Computed values

Calculations on the reaction HfI4 → HfI3* + I* at a full inhibitor layer of butanal (bound by butanal → C4H7O* + ½ H2; 3.8 per nm²) on clean Ru(0001) (10 Pa gas pressure, 1.57 nm² cell) with transition-state theory on r²SCAN+rVV10 (remark: not checked against measurements; from a constrained structure, not a true saddle; the inhibitors move aside, over an unknown barrier; the rate leaves out the wait in a deeper state, so may be far too fast; the top may be a constrained point on the way into the layer; with estimated vibrations) yield a log10 of the net rate per site in s⁻¹, ignoring competing reactions (150 °C) of 0.2, a log10 of the net rate per site in s⁻¹, ignoring competing reactions (250 °C) of -0.2 and a log10 of the net rate per site in s⁻¹, ignoring competing reactions (350 °C) of -0.5.

Calculations on the gas-phase electron-impact dissociative ionization GeFBr2 + e⁻ → F⁺ + GeBr2 + 2e⁻ with r²SCAN-D4//ωB97X-D3(BJ) (remark: not checked against measurements) yield a thermochemical threshold energy at 0 K of 20.96 eV.

Calculations on an O atom (of a hydroxyl; neighbours In at 2.24 Å (which has 6 O), In at 2.25 Å (6 O), In at 2.26 Å (5 O); H at 0.976 Å; 0.98 Å from the defect) at interstitial H (charge -1; as a hydroxyl; nearest metals In at 2.7 Å, In at 2.8 Å, In at 2.8 Å, Ga at 2.8 Å and Ga at 2.9 Å) in InGaZnO4 in a low-density amorphous state at 4.75 g/cm³ with r²SCAN (remark: not checked against measurements; a learned potential made the glass; it may ionize in a larger cell; metals trap two of the electrons, and in HSE06 such forms are almost never as stable as charge +1; includes a lasting rearrangement of the glass; without the cell's charged background, about 0.2 eV higher per unit of positive charge; with the core hole its sign may differ) yield an initial-state O 1s binding-energy shift (relative to its element's mean in the defect-free film) of 1.20 eV and an initial-state O 1s binding-energy shift (relative to the same atom without the defect) of 1.70 eV.

Calculations on the gas-phase electron-impact dissociative ionization OsI4 + e⁻ → I⁺ + OsI3 + 2e⁻ with B2GP-PLYP-D3(BJ)//ωB97X-D3(BJ) (remark: not checked against measurements; includes a large, rough spin-orbit shift) yield a thermochemical threshold energy at 0 K of 12.91 eV.

Calculations on the isolated neutral Ga–I diatomic system (lowest-lying electronic state obtained) with scalar-relativistic r²SCAN yield a highest occupied orbital energy (0.7 Å apart) of -2.33 eV, a highest occupied orbital energy (0.8 Å apart) of -2.37 eV, a highest occupied orbital energy (0.9 Å apart) of -2.69 eV, a highest occupied orbital energy (1 Å apart) of -3.05 eV, a highest occupied orbital energy (1.1 Å apart) of -3.36 eV and a highest occupied orbital energy (1.2 Å apart) of -3.63 eV.

With HSE, we obtain for Mo on B's site in free-standing monolayer h-BN a most stable charge with Fermi level in mid gap of 0.00 e, a highest stable charge of 1 e and a lowest stable charge of -1 e.

With r²SCAN, we obtain for diffusion of the Ni self-interstitial along the Σ7 (321)[-111] symmetric tilt grain boundary in CsCl-type NiAl (remark: not checked against measurements) a segregation energy from the same defect in bulk NiAl (negative if bound) of -3.33 eV.

With rev-vdW-DF2, we obtain for Zn(C2H5)(acac)/Cu(111) (acac: acetylacetonate) a shortest bond from adsorbate Zn to surface Cu of 2.54 Å, a shortest bond from adsorbate C to surface Cu of 2.35 Å, a Zn-C bond length within the adsorbate of 2.01 Å, a longest C-C bond length within the adsorbate of 1.52 Å, a longest Zn-O bond length within the adsorbate of 2.05 Å and a C-O bond length within the adsorbate of 1.27 Å.

Calculations on an N atom (in NH2; bonded to 2 H, and to 2 Mo of the surface) of the adsorbed product of the step NH3 → NH2* + H* (NH3 dissociates at a bond to H) on O(2×1)/Mo(110) with threefold-hollow adsorption at θ_O = 0.5 (surface coverage 0.89 nm⁻²) with r²SCAN+rVV10 (remark: the product may have lower forms) yield a bond length N-H of 1.02 Å, a shortest bond length N-Mo (to the surface) of 2.16 Å, a longest bond length N-Mo (to the surface) of 2.17 Å and a height above the adsorbate-free surface's top heavy atom of 0.5 Å.

With HSE06 ΔSCF on r²SCAN geometries, we obtain for an In atom (with a share of the trapped electrons; neighbours O at 2.06, 2.15, 2.30 and 2.40 Å; H at 1.75 Å; nearest metal Ga at 3.24 Å; 1.75 Å from the defect) at an O vacancy holding one H (charge -1; as H on metal; the missing O was bonded to 3 In; nearest metals Ga at 1.6 Å, In at 2.1 Å, In at 2.1 Å, In at 2.2 Å and In at 3.9 Å) in amorphous In-Ga-Zn-O (In:Ga:Zn = 10:1:1) (remark: not checked against measurements; a learned potential made the glass; it may ionize in a larger cell; metals trap two of the electrons, and in HSE06 such forms are almost never as stable as charge +1; without the cell's charged background, about 0.2 eV higher per unit of positive charge) a core-level In 3d binding-energy shift (relative to its element's mean in the defect-free film) of -0.07 eV.

Calculations on a Cl atom (bonded to Al and 2 Ru of the surface; one of 2 alike) of reacted SOCl2 (split into OS (on Al and Ru) and 2 × Cl (on Al and Ru)) on clean RuAl(110) slab (surface coverage 1.00 nm⁻²) with PBEsol ΔSCF on r²SCAN+rVV10 geometries (remark: not checked against measurements; other products may be lower) yield a core-level Cl 2p3/2 binding-energy shift (relative to Cl bonded to S in gaseous SOCl2, after adding the adsorbate-free surface's work function) of -2.67 eV.

Calculations on an O vacancy with added NH near the interface of amorphous HfO2 on amorphous In2O3 (6.5 Å into the amorphous In2O3 from interface 1) with HISS (remark: one site in one model; the glass itself may hold the carrier; the passivant doesn't stay bonded at the defect; the same calculation in HSE06 missed its lab check) yield a transition level above valence band of amorphous In2O3 (+2/0) of 2.00 eV.

With DLPNO-CCSD(T)/CBS//B3LYP-D4 plus ωB97M-V/SMD solvation, we obtain for Br2 + Si(OH)3(SiH3) → SiBr(OH)3 + SiH3Br (in water) (in pure water, 1 M undissociated molecules, continuum solvation only) (remark: checked against only a few measurements) a Gibbs energy of reaction at 25 °C of -296.6 kJ/mol.

With HSE, we obtain for Cr adatom on free-standing monolayer 2H-WS2 (remark: such sites, shapes and spins missed their lab check) a height of the Cr atom above the sheet's outer atomic plane (charge 0) of 1.84 Å and a Bader charge of the Cr atom (charge 0) of 0.53 e.

With ωB97M-V/SMD//B3LYP-D4, we obtain for the second transition state in the aqueous cleavage of the Si-Si bond of SiH2(SiH3)-SiH3 (a cluster model of silicon) by F⁻ (1 further explicit water, etchant at 1 mol/L, associative path; at this point: Si-Si breaks) a Si-Si Wiberg bond order (bond to the leaving group) of 0.04, an intrinsic atomic orbital charge on the central Si of 0.90 e and an intrinsic atomic orbital charge on the leaving Si of -0.29 e.

Calculations on the gas-phase protonolysis TS for Ti(CH3)Cl3 + HCl → TiCl4 + CH4 (reaction path with spin multiplicity 1) with ωB97X-D3(BJ) yield a H-C distance (forming bond) of 1.57 Å and a H-C Mayer bond order (forming bond) of 0.21.

Calculations on the reactant complex of the gas-phase reaction HfCpCl3 + B(OH)(OSiH3)2 → Hf(OB(OSiH3)2)CpCl2 + HCl (singlet; second reactant: a molecular model of boron's hydroxyl; surface modeled: silica) with ωB97X-D3(BJ) yield a H-Cl distance (bond that the reaction forms) of 2.43 Å and a H-Cl Mayer bond order (bond that the reaction forms) of 0.05.

Calculations on gaseous Ru(CO)3(NCMe)⁺ (doublet, cation of: (acetonitrile)tricarbonylruthenium) with ωB97X-D3(BJ) yield a zero-point energy of 1.985 eV.

With harmonic transition-state theory on optB88-vdW//rev-vdW-DF2, we obtain for the reaction cyclo[C(CH2CH3)(SiH2)CHCHCHCH]* → (EtCp)* + SiH2* on Ni/Si-terminated NiSi(010) (axes b < a < c) (remark: the same calculation in rev-vdW-DF2 missed its lab check on barriers) a log10 of the forward rate constant in s⁻¹ (200 °C) of 5.4, a log10 of the forward rate constant in s⁻¹ (300 °C) of 6.8, a log10 of the forward rate constant in s⁻¹ (400 °C) of 7.7 and a log10 of the backward rate constant in s⁻¹ (300 °C, per site at unit coverages) of 2.5.

Calculations on the reaction O-H* + HfCpCl3 → O-HfCl3* + CpH (HfCpCl3 = trichloro(cyclopentadienyl)hafnium) at a full inhibitor layer of (dimethylamino)trimethylsilane (bound by SiMe3(NMe2) + H* → SiC3H9* + C2H7N; 2.8 per nm²), less one molecule per cell, on non-crystalline SiO2 with 4.1 surface OH groups per square nanometer (surface cell area 1.45 nm²) with optB88-vdW//r²SCAN+rVV10 (remark: not checked against measurements; one patch of a glass that a learned potential made; the slab has a lower form) yield a transition-state energy (relative to the separated reactants) of 0.44 eV, an activation barrier (from the adsorbed state) of 1.41 eV, a shift of the transition-state energy by the inhibitor (inhibited less uninhibited surface, each at its best site) of 0.53 eV, a reaction energy (from the separated reactants to the adsorbed products) of -0.77 eV and a reaction energy (from the separated reactants to the separated products) of -0.21 eV.

With LDA, we obtain for Hf-site co-substituted SrHfO3 perovskite (1 Mg + 2 Nb, 8-f.u. cell) (lowest-energy configuration found, relaxed to zero stress, space group P-1) (remark: not checked against measurements) a calculated band gap of 3.05 eV.

With DD-PBE0 on HSE06 geometries, we obtain for an O interstitial in w-AlN (charge -1, spin 1/2, about Cs symmetry, nucleus: Al with 4 N at 1.77 to 1.91 Å, 1.77 Å from the atom with the most spin) (remark: this charge is never the stable one; the sign means little, as η is near 1) a quadrupole coupling eQVzz/h of ²⁷Al of 8.58 MHz.

With r²SCAN + dilute-defect thermodynamics, we obtain for an Al-site vacancy in intermetallic Al3Hf in I4/mmm (Al 2b site, D0_22 structure) (remark: not checked against measurements) an effective formation energy at low temperature (stoichiometric crystal) of 2.12 eV.

Calculations on surface-bound TaI5 on aluminum-terminated Al3Ta(110) with RPBE//rev-vdW-DF2 (remark: the same calculation in rev-vdW-DF2 missed its lab check on binding energies; some starts fell apart, so it may be short-lived) yield a harmonic free energy of adsorption at 10 Pa (200 °C) of 0.32 eV, a harmonic free energy of adsorption at 10 Pa (300 °C) of 0.60 eV and a harmonic free energy of adsorption at 10 Pa (400 °C) of 0.88 eV.

Calculations on a Ga antisite on the As site in cubic GaAs (charge +1, spin 3/2, about Td symmetry, nucleus: Ga with 4 As at 2.45 to 2.46 Å, 4.72 Å from the atom with the most spin, mean of 12 alike) with r²SCAN on HSE06 geometries (remark: the ground state is unsure; the isotropic part lacks core polarization; in a test radical the isotropic part was over 25% off the all-electron value) yield an isotropic ⁶⁹Ga hyperfine coupling a of -3.57 MHz and an axial ⁶⁹Ga hyperfine coupling b (A∥ = a + 2b) of -0.20 MHz.

Calculations on HF-induced splitting of GeH(SiH3)F-SiH3 (SiGe model cluster) at its Ge–Si bond under aqueous conditions (with 3 extra explicit water molecules and 1 M etchant, via a direct route with no adduct, other than the lowest route identified) with PBE0-D3(BJ)/SMD//B3LYP-D4 (remark: this method missed its lab check; ωB97M-V's barriers for Ge and SiGe are far above those from measured etch rates) yield a Gibbs energy barrier at 25 °C (largest rise from the reactants or any minimum reached first) of 154.9 kJ/mol.

With r²SCAN+rVV10, we obtain for atomic Cl adsorbed on InP(100)-(2×2), ending in P dimers with one H each (coverage 0.72 per nm²) (remark: a self-trapped state could be lower; the gap nearly closes, so it's sensitive to the cell and method) a net Bader charge on the adsorbate of -0.69 e, a vacuum level shift on adsorption of 0.69 eV and a magnitude of the adsorbate's Hirshfeld spin moment of 0.01 μB.

With r²SCAN, we obtain for an Al interstitial in B-Nb2O5 a Bader charge of the Al atom (defect charge +3) of 2.60 e.

With rev-vdW-DF2//r²SCAN+rVV10, we obtain for RuO4 adsorbed on a full inhibitor layer of acetylacetone (enol) (bound by Hacac + NH2* → C5H7O2* + NH3; 3.4 per nm²) on amorphous Si3N4 with 4.3×10¹⁴ cm⁻² NH2 and 4.3×10¹⁴ cm⁻² NH (surface cell area 1.16 nm²) (remark: not checked against measurements; one patch of a glass that a learned potential made; the slab has a lower form) a molecular adsorption energy (negative if bound) of -0.40 eV.

With DD-PBE0 on HSE06 geometries, we obtain for a vacancy of C next to a vacancy of Si in 3C-SiC in F-43m (3C polytype, charge +1, spin 3/2, about C3v symmetry) (remark: such values missed their lab check; a state with opposed spins is lower; not HSE06's ground state; not corrected for spin contamination) a zero-field splitting D (spin-spin part only) of 1383 MHz and a size of the zero-field splitting E (spin-spin part only) of 0.00 MHz.

Calculations on the reactant complex of the gas-phase ligand exchange RhCp(CO)2 + AlCl3 → RhCl(CO)2 + AlCpCl2 (S = 0) with PW6B95-D3(BJ)//ωB97X-D3(BJ) (remark: not checked against measurements) yield an enthalpy at 298 K relative to the separated reactants of -108.7 kJ/mol.

Calculations on the reaction Ru(EtCp)(dmpd) → Ru(EtCp)* + dmpd* (Ru(EtCp)(dmpd) = (2,4-dimethylpentadienyl)(ethylcyclopentadienyl)ruthenium) at a full inhibitor layer of pyridine (bound by pyridine → C5H4N* + ½ H2; 4.5 per nm²), less one molecule per cell, on bare TiN(100) (1.78 nm² cell, gas at 10 Pa) with transition-state theory on r²SCAN+rVV10 (remark: not checked against measurements; a structure isn't fully relaxed; from a constrained structure, not a true saddle; its electronic state is in doubt; with estimated vibrations) yield a log10 of the prefactor of the reaction from the adsorbed state in s⁻¹ (250 °C) of 13.6 and a log10 of the rate constant of the reaction from the adsorbed state in s⁻¹ (250 °C) of -55.5.